First-principles data

Within B2GP-PLYP-D3(BJ)//ωB97X-D3(BJ), bond scission in a free Mo(CO)4(N2) molecule to form Mo(CO)4 and N2 (remark: not checked against measurements) is found to have a bond dissociation energy D_0 of 0.90 eV.
Within PBE0-D3(BJ)//ωB97X-D3(BJ), the Y–Br bond in gas-phase YBr (remark: not checked against measurements; includes a large, rough spin-orbit shift; an atom's spin-orbit lowering may be too small) is found to have a bond dissociation energy D_0 of 4.45 eV.
the gas-phase dissociation MoCp2(OH)2 → MoCp2(OH) + OH was studied in PBE0-D3(BJ)//ωB97X-D3(BJ) (remark: not checked against measurements), where its bond dissociation energy D_0 equals 2.87 eV.
the gas-phase dissociation MoO2Cl2(SMe2) → MoO2Cl(SMe2) + Cl was studied in r²SCAN-D4//ωB97X-D3(BJ) (remark: not checked against measurements), where its bond dissociation energy D_0 equals 3.56 eV.
Within r²SCAN-D4//ωB97X-D3(BJ), the gas-phase dissociation AsCl2(OtBu) → AsCl2 + OtBu (remark: not checked against measurements) is found to have a bond dissociation energy D_0 of 2.94 eV.
Within PBE0-D3(BJ)//ωB97X-D3(BJ), the gas-phase dissociation SnCl3(SMe) → SnCl2(SMe) + Cl (remark: not checked against measurements) is found to have a bond dissociation energy D_0 of 3.49 eV.
Within B2GP-PLYP-D3(BJ)//ωB97X-D3(BJ), the gas-phase dissociation SiHF2Cl → SiHF2 + Cl (remark: not checked against measurements) is found to have a bond dissociation energy D_0 of 4.93 eV.
the gas-phase dissociation SiMe3(NCO) → SiMe3 + NCO was studied in B2GP-PLYP-D3(BJ)//ωB97X-D3(BJ) (remark: not checked against measurements), where its bond dissociation energy D_0 equals 5.46 eV.
Within B2GP-PLYP-D3(BJ)//ωB97X-D3(BJ), the gas-phase dissociation Si(NEtMe)(OMe)3 → Si(OMe)3 + NEtMe (remark: not checked against measurements) is found to have a bond dissociation energy D_0 of 4.34 eV.
the unimolecular decomposition of Al(SiH3)Cl2(g) to Al(SiH3)Cl(g) and Cl(g) was studied in ωB97M-V//ωB97X-D3(BJ) (remark: not checked against measurements), where its bond dissociation energy D_0 equals 5.04 eV.
the gas-phase dissociation SiMe3(iBu) → SiMe3 + iBu was studied in B2GP-PLYP-D3(BJ)//ωB97X-D3(BJ) (remark: not checked against measurements), where its bond dissociation energy D_0 equals 3.72 eV.
Within B2GP-PLYP-D3(BJ)//ωB97X-D3(BJ), the gas-phase dissociation GeH3(NEtMe) → GeH2(NEtMe) + H (remark: not checked against measurements) is found to have a bond dissociation energy D_0 of 3.28 eV.
Within B2GP-PLYP-D3(BJ)//ωB97X-D3(BJ), bond scission in a free CrO2Cl(NH2) molecule to form CrO2Cl and NH2 (remark: not checked against measurements; the double hybrid and the other functionals disagree; spin-contaminated) is found to have a bond dissociation energy D_0 of 6.10 eV.
the gas-phase dissociation InH2(NHtBu) → InH(NHtBu) + H was studied in CCSD(T)//ωB97X-D3(BJ) (remark: not checked against measurements), where its bond dissociation energy D_0 equals 3.06 eV.
Within CCSD(T)//ωB97X-D3(BJ), the gas-phase fragmentation of B2Br4 into two identical BBr2 units (parent molecule: diboron tetrabromide) (remark: not checked against measurements) is found to have a bond dissociation energy D_0 of 4.32 eV.
Within B2GP-PLYP-D3(BJ)//ωB97X-D3(BJ), the gas-phase dissociation dmap → CH2NMe2 + MeCHO (parent molecule: 1-dimethylamino-2-propoxyl radical) (remark: not checked against measurements) is found to have a bond dissociation energy D_0 of -0.19 eV.